First-principles data

Task: estimate the r²SCAN result for a Zn atom (bonded to 4 O; 1.94 Å from the defect) at an O vacancy (charge 0; the missing O was bonded to 1 Ga and 2 Zn; nearest metals Ga at 1.5 Å, Zn at 1.5 Å, Zn at 1.9 Å, Ga at 3.0 Å and Zn at 3.3 Å) in amorphous Ga-Zn oxide (Ga:Zn = 1:2) (remark: such values missed their lab check; a learned potential made the glass; the sign means little, as η is near 1).
Answer: C_Q(⁶⁷Zn) -18.6 MHz and quadrupolar asymmetry parameter ηQ 0.97

Task: estimate the HSE06 on r²SCAN geometries result for a Zn atom (bonded to 5 O; 3.96 Å from the defect) at an O vacancy holding two H (charge +2; as one H on metal and a hydroxyl; the missing O was bonded to 3 In; nearest metals In at 2.0 Å, In at 2.1 Å, In at 2.3 Å, Zn at 3.4 Å and In at 3.6 Å) in amorphous oxide of In and Zn in the atomic ratio 5:1 (remark: such values missed their lab check; a learned potential made the glass; the sign means little, as η is near 1).
Answer: C_Q(⁶⁷Zn) 20.1 MHz

Q: What does HSE06 on r²SCAN geometries give for a Zn atom (bonded to 4 O; 3.34 Å from the defect) at an O vacancy holding two H (charge 0; as two H on metals; the missing O was bonded to 4 In; nearest metals In at 2.1 Å, In at 2.3 Å, In at 2.4 Å, In at 2.8 Å and Zn at 3.7 Å) in amorphous oxide of In and Zn in the atomic ratio 2:1 (remark: such values missed their lab check; a learned potential made the glass)?
A: The C_Q(⁶⁷Zn) is -23.8 MHz.

Q: What does HSE06 on r²SCAN geometries give for a Zn atom (bonded to 4 O; 3.98 Å from the defect) at an O vacancy holding one H (charge +1; as H on metal; the missing O was bonded to 2 Ga and 1 Zn; nearest metals Ga at 1.7 Å, Zn at 1.8 Å, Ga at 3.0 Å, Zn at 3.3 Å and Ga at 3.5 Å) in amorphous oxide of Ga and Zn in the atomic ratio 2:1 (remark: such values missed their lab check; a learned potential made the glass)?
A: The C_Q(⁶⁷Zn) is 15.8 MHz.

Task: estimate the LAK on r²SCAN geometries result for a Zn atom (with a share of the trapped electrons; neighbours O at 1.97, 2.04 and 2.10 Å; nearest metal Zn at 2.58 Å; 1.64 Å from the defect) at an O vacancy with one H 2.2 Å away (charge -1; as H on metal; the missing O was bonded to 4 Zn; the metals nearest to the vacant site are Zn at 1.6 Å, Zn at 1.6 Å, Zn at 1.9 Å, Zn at 2.3 Å and Zn at 3.4 Å) in amorphous oxide of In and Zn in the atomic ratio 1:5 (remark: such values missed their lab check; a learned potential made the glass; it may ionize in a larger cell; metals trap two of the electrons, and in HSE06 such forms are almost never as stable as charge +1).
Answer: C_Q(⁶⁷Zn) -18.6 MHz and quadrupolar asymmetry parameter ηQ 0.42

Task: estimate the HSE06 on r²SCAN geometries result for a Zn atom (bonded to 4 O; 3.68 Å from the defect) at interstitial H (charge -1; as a hydroxyl; nearest metals Zn at 2.6 Å, Zn at 2.6 Å, Zn at 2.6 Å, Ga at 2.6 Å and Zn at 2.8 Å) in amorphous multicomponent oxide with In, Ga and Zn cations in a mole ratio of 1:3:6 (remark: such values missed their lab check; a learned potential made the glass; it may ionize in a larger cell; metals trap two of the electrons, and in HSE06 such forms are almost never as stable as charge +1; includes a lasting rearrangement of the glass).
Answer: C_Q(⁶⁷Zn) 16.2 MHz

Task: estimate the HSE06 on r²SCAN geometries result for a Zn atom (neighbours O at 1.92, 2.00, 2.05 and 2.07 Å; nearest metal Ga at 2.95 Å; 2.9 Å from the defect) at interstitial H (charge +1; as a hydroxyl; nearest metals Zn at 2.5 Å, Ga at 2.6 Å, In at 2.6 Å, Ga at 2.8 Å and Ga at 2.8 Å) in amorphous multicomponent oxide with In, Ga and Zn cations in a mole ratio of 1:4:1 (remark: such values missed their lab check; a learned potential made the glass; includes a lasting rearrangement of the glass; the sign means little, as η is near 1).
Answer: C_Q(⁶⁷Zn) -25.0 MHz and quadrupolar asymmetry parameter ηQ 0.86

Task: estimate the HSE06 on r²SCAN geometries result for a Zn atom (bonded to 4 O; 3.57 Å from the defect) at interstitial H (charge +1; as a hydroxyl; nearest metals Zn at 2.3 Å, Zn at 2.5 Å, Zn at 2.5 Å, Zn at 2.6 Å and Zn at 2.7 Å) in amorphous oxide of Ga and Zn in the atomic ratio 1:5 (remark: such values missed their lab check; a learned potential made the glass).
Answer: C_Q(⁶⁷Zn) 15.7 MHz

Q: What does r²SCAN give for a Zn atom (bonded to 4 O at 1.92 to 2.05 Å) in amorphous multicomponent oxide with In, Ga and Zn cations in a mole ratio of 2:1:3 (no defects, quench #3) (remark: such values missed their lab check; a learned potential made the glass; the sign means little, as η is near 1)?
A: The C_Q(⁶⁷Zn) is -17.9 MHz and the quadrupolar asymmetry parameter ηQ is 0.92.

Q: What does LAK on r²SCAN geometries give for a Zn atom (bonded to 5 O; 2.54 Å from the defect) at interstitial H (charge +1; as a hydroxyl; nearest metals Ga at 2.2 Å, Zn at 2.4 Å, Zn at 2.4 Å, Zn at 2.5 Å and In at 2.7 Å) in melt-quenched amorphous InGaZnO4 (quench rate 3 K/ps) (remark: such values missed their lab check; a learned potential made the glass)?
A: The C_Q(⁶⁷Zn) is -11.1 MHz.

Task: estimate the HSE06 on r²SCAN geometries result for a Zn atom (bonded to 4 O; 3.32 Å from the defect) at an O vacancy with one H 2.7 Å away (charge -1; as H on metal; the missing O was bonded to 1 In and 3 Zn; the metals nearest to the vacant site are Zn at 1.6 Å, Zn at 1.8 Å, In at 2.0 Å, Zn at 2.2 Å and Zn at 3.1 Å) in amorphous multicomponent oxide with In, Ga and Zn cations in a mole ratio of 5:1:6 (remark: such values missed their lab check; a learned potential made the glass; it may ionize in a larger cell; metals trap two of the electrons, and in HSE06 such forms are almost never as stable as charge +1).
Answer: C_Q(⁶⁷Zn) 25.6 MHz

Task: estimate the r²SCAN result for a Zn atom (bonded to 4 O at 1.96 to 2.10 Å) in amorphous In-Ga-Zn oxide (In:Ga:Zn = 1:1:4) (defect-free, quenched sample 6) (remark: such values missed their lab check; a learned potential made the glass).
Answer: C_Q(⁶⁷Zn) 17.6 MHz and quadrupolar asymmetry parameter ηQ 0.47

Q: What does r²SCAN give for a Zn atom (bonded to 4 O; 3.41 Å from the defect) at an O vacancy holding one H (charge -1; as H on metal; the missing O was bonded to 2 Ga and 1 Zn; nearest metals Ga at 1.4 Å, Ga at 2.1 Å, Zn at 2.6 Å, Ga at 2.9 Å and Ga at 3.1 Å) in amorphous In-Ga-Zn oxide (In:Ga:Zn = 1:2:1) (remark: such values missed their lab check; a learned potential made the glass; it may ionize in a larger cell; metals trap two of the electrons, and in HSE06 such forms are almost never as stable as charge +1)?
A: The C_Q(⁶⁷Zn) is -37.5 MHz and the quadrupolar asymmetry parameter ηQ is 0.14.

Task: estimate the r²SCAN result for a Zn atom (bonded to 4 O at 1.85 to 2.02 Å) in amorphous multicomponent oxide with In, Ga and Zn cations in a mole ratio of 2:3:1 (no defects, quench #7) (remark: such values missed their lab check; a learned potential made the glass).
Answer: C_Q(⁶⁷Zn) -18.5 MHz and quadrupolar asymmetry parameter ηQ 0.62

Task: estimate the LAK on r²SCAN geometries result for a Zn atom (bonded to 4 O; 3.31 Å from the defect) at an O vacancy holding one H (charge +1; as H on metal; the missing O was bonded to 1 In and 3 Zn; nearest metals Zn at 1.8 Å, Zn at 2.0 Å, In at 2.4 Å, Zn at 2.5 Å and Zn at 3.0 Å) in amorphous oxide of In and Zn in the atomic ratio 1:3 (remark: such values missed their lab check; a learned potential made the glass).
Answer: C_Q(⁶⁷Zn) 17.9 MHz

Q: What does r²SCAN give for a Zn atom (bonded to 4 O at 1.94 to 2.11 Å) in amorphous In-Zn oxide (In:Zn = 1:1) (defect-free, quenched sample 5) (remark: such values missed their lab check; a learned potential made the glass)?
A: The C_Q(⁶⁷Zn) is 19.0 MHz and the quadrupolar asymmetry parameter ηQ is 0.20.

Task: estimate the HSE06 on r²SCAN geometries result for a Zn atom (bonded to 3 O; to 4 O without the defect; 2.29 Å from the defect) at an O vacancy holding one H (charge -1; as H on metal; the missing O was bonded to 2 In and 2 Zn; nearest metals Zn at 1.9 Å, In at 2.2 Å, In at 2.3 Å, Zn at 2.3 Å and Zn at 3.0 Å) in amorphous multicomponent oxide with In, Ga and Zn cations in a mole ratio of 3:1:1 (remark: such values missed their lab check; a learned potential made the glass; it may ionize in a larger cell; metals trap two of the electrons, and in HSE06 such forms are almost never as stable as charge +1).
Answer: C_Q(⁶⁷Zn) 45.0 MHz

Task: estimate the r²SCAN result for a Zn atom (bonded to 4 O; 3.70 Å from the defect) at an O vacancy with one H 2.8 Å away (charge -1; as H on metal; the missing O was bonded to 2 Ga and 1 Zn; the metals nearest to the vacant site are Ga at 1.5 Å, Zn at 1.9 Å, Ga at 2.1 Å, Zn at 3.3 Å and Ga at 3.4 Å) in amorphous oxide of Ga and Zn in the atomic ratio 1:1 (remark: such values missed their lab check; a learned potential made the glass; metals trap two of the electrons).
Answer: C_Q(⁶⁷Zn) 23.9 MHz and quadrupolar asymmetry parameter ηQ 0.66

Task: estimate the LAK on r²SCAN geometries result for a Zn atom (bonded to 4 O; 3.42 Å from the defect) at interstitial H (charge -1; as H on metal; nearest metals Zn at 1.7 Å, Ga at 1.7 Å, Zn at 2.6 Å, Ga at 3.2 Å and In at 3.3 Å) in amorphous multicomponent oxide with In, Ga and Zn cations in a mole ratio of 1:1:2 (remark: such values missed their lab check; a learned potential made the glass; usually not the lowest form at this charge; includes a lasting rearrangement of the glass).
Answer: C_Q(⁶⁷Zn) -18.5 MHz

Q: What does r²SCAN give for a Zn atom (bonded to 4 O at 1.99 to 2.04 Å) (the lower in coupling of 2 such) in amorphous oxide of In and Zn in the atomic ratio 1:2 (no defects, quench #5) (remark: such values missed their lab check; a learned potential made the glass; the sign means little, as η is near 1)?
A: The C_Q(⁶⁷Zn) is -16.4 MHz and the quadrupolar asymmetry parameter ηQ is 0.91.

Q: What does r²SCAN give for a Zn atom (bonded to 4 O at 1.98 to 2.07 Å) in amorphous In-Ga-Zn oxide (In:Ga:Zn = 5:1:3) (defect-free, quenched sample 5) (remark: such values missed their lab check; a learned potential made the glass; the sign means little, as η is near 1)?
A: The C_Q(⁶⁷Zn) is 17.8 MHz and the quadrupolar asymmetry parameter ηQ is 0.95.

Q: What does r²SCAN give for a Zn atom (bonded to 4 O; 3.34 Å from the defect) at an O vacancy (charge 0; the missing O was bonded to 2 In and 1 Ga; nearest metals In at 1.3 Å, In at 1.8 Å, Ga at 2.9 Å, Zn at 3.3 Å and Zn at 3.5 Å) in amorphous multicomponent oxide with In, Ga and Zn cations in a mole ratio of 1:3:2 (remark: such values missed their lab check; a learned potential made the glass)?
A: The C_Q(⁶⁷Zn) is 30.4 MHz and the quadrupolar asymmetry parameter ηQ is 0.55.

Task: estimate the LAK on r²SCAN geometries result for a Zn atom (bonded to 4 O; to 3 O without the defect; 2.44 Å from the defect) at an O vacancy holding two H (charge +2; as one H on metal and a hydroxyl; the missing O was bonded to 3 Ga; nearest metals Ga at 1.8 Å, Ga at 1.8 Å, Ga at 2.5 Å, Ga at 3.3 Å and Ga at 3.4 Å) in amorphous oxide of Ga and Zn in the atomic ratio 5:1 (remark: such values missed their lab check; a learned potential made the glass).
Answer: C_Q(⁶⁷Zn) 31.0 MHz